[PET-OMat-S+D3(BJ) (machine-learned potential)] Mg2ZnO3 (P-3m1), +1.6% [0001] uniaxial strain: average volume per atom = 9.6 Å3/atom